First-principles data

Task: estimate the HISS result for oxygen vacancy near the a-Al2O3/a-InGa3Zn2O8 interface (a-Al2O3 side, 1.9 Å from interface 2, site with 2 Al nearest neighbors) (remark: one site in one model; one charge is only metastable; not converged with the cell's size; a lower structure may be missing; the same calculation in HSE06 missed its lab check).
Answer: trap energy ET − EV for the +2/+1 transition, with respect to the a-InGa3Zn2O8 valence band 5.27 eV and trap energy ET − EV for the +2/0 transition, with respect to the a-InGa3Zn2O8 valence band 4.51 eV

Task: estimate the r2SCAN result for oxygen-vacancy–nitrogen complex near the interface of an amorphous HfO2 film on amorphous InGa3Zn2O8 (a-InGa3Zn2O8 side of interface 1, d = 2.5 Å) (remark: one site in one model; the glass itself may hold the carrier; includes a wider rearrangement of the stack; its depth differs with its charge; the same calculation in HSE06 missed its lab check).
Answer: trap energy ET − EV for the +4/+1 transition, with respect to the a-InGa3Zn2O8 valence band 1.35 eV and trap energy ET − EV for the +4/0 transition, with respect to the a-InGa3Zn2O8 valence band 1.31 eV